Simulation summary

* GeSiTe₂Se₂ (C2, #5): HSE06 calculated direct band gap 1.51 eV, calculated band gap with SOC 1.35 eV
* Al3VO6 (R3): r²SCAN+U net magnetization 0.00 Bohr magnetons per atom
* SrLaAlZrO₆ (R3, #146), v_O: r²SCAN, against HSE06's band edges oxygen vacancy donor level below the conduction band minimum 1.54 eV, acceptor energy level EA measured from the top of the valence band 5.11 eV, ionization energy of the deepest defect level, measured from the nearer band edge 2.14 eV
* LaYCdSe₄ (Imma, #74): r²SCAN+rVV10 net magnetization 0.00 Bohr magnetons per atom
* Rb₂ZnBeFeTe₄ (C2/c, #15): HSE06 calculated VBM–CBM gap 1.82 eV
* Sc4C3 (I-43d), (100) surface: r²SCAN+rVV10 (remark: may be polar) γ_surf 2.35 J m-2
* PbCdS₂ (Fd-3m, #227): r²SCAN+rVV10 theoretical density 6.94 g/cc, energy relative to the most stable decomposition products 34 meV atom⁻¹, crystal binding energy relative to isolated atoms 3.34 eV per atom
* TiWO₄ (Cmmm, #65): r²SCAN+U atomic volume 11.1 Å³ per atom
* LaMgGe (Cmcm, #63): r²SCAN formation energy per atom -0.41 eV per atom
* Li₄NiFeSc₄O₁₀ (C2/c, #15): r²SCAN+U atomic volume 9.9 Å³ per atom
* Li₂MgGeSe₄ (Pmn2₁, #31): r²SCAN+rVV10 theoretical density 3.71 g/cc, energy relative to the most stable decomposition products 1 meV atom⁻¹, crystal binding energy relative to isolated atoms 3.53 eV per atom; vs lab value: Li2MgGeSe4 (orthorhombic): density 3.686 g/cm³ (single crystal, 153 K, calculated from X-ray cell)
* Zr₃Ru₁₂AlC₄ (Cmmm, #65): r²SCAN theoretical density 9.74 g/cc, energy relative to the most stable decomposition products 69 meV atom⁻¹, crystal binding energy relative to isolated atoms 6.64 eV per atom, electronic density of states at the Fermi level N(EF) 0.28 per eV per atom
* VSe2 (Pnnm), (100) surface: r²SCAN+rVV10 γ_surf 0.81 J m-2
* Gd₁₆MnSi₇O₄₀ (P1, #1): r²SCAN (remark: the magnetic order is undecided) site magnetic moment (max.) 6.88 μB, magnetic polarization J 0.24 T, ferromagnetic stabilization energy relative to the lowest competing magnetic order -2 meV per magnetic atom
* SrY₈Si₉ (Cmcm, #63): LDA modulus of elasticity in shear 64 GPa, Young's modulus 154 GPa
* BaLaPd4Si4 (P4/mmm): r²SCAN atomic volume 19.7 Å³ per atom
* KScHf₃CN₄ (R3m, #160): r²SCAN net magnetization 0.00 Bohr magnetons per atom
* Ta₁₉O₂₀ (Cmmm, #65): r²SCAN theoretical density 12.91 g/cc, energy relative to the most stable decomposition products 24 meV atom⁻¹, crystal binding energy relative to isolated atoms 7.55 eV per atom, electronic density of states at the Fermi level N(EF) 0.25 per eV per atom
* RbSc2Zr6Ta2O2N9 (P-3m1): r²SCAN theoretical density 7.77 g/cc, energy relative to the most stable decomposition products 70 meV atom⁻¹, crystal binding energy relative to isolated atoms 6.89 eV per atom, electronic density of states at the Fermi level N(EF) 0.16 per eV per atom
* SrLaNiCu₂ (Cmcm, #63), (0 1 0) surface plane: RPBE (remark: on (010), next to La, Ni and Sr) dissociative adsorption barrier of gas-phase N₂ (RPBE) 0.14 eV, RPBE energy barrier for N₂ dissociation from the molecularly adsorbed state 0.96 eV, RPBE transition-state energy for N₂ dissociation 0.14 eV
* YMnFeSi₂ (I-4m2, #119): r²SCAN atomic volume 15.9 Å³ per atom
* BeSiAs2 (Pmc21): r²SCAN+rVV10 bulk modulus B 86 GPa
* Ca2SiB2O7 (P-421m): r²SCAN calculated VBM–CBM gap 6.61 eV
* LiBa₃SbO₆ (R-3c, #167): the study of doping limits (r²SCAN, against HSE06's band edges) upper limit of the Fermi level under n-type doping, measured down from the CBM 0.91 eV, p-type doping limit relative to the valence band maximum 0.87 eV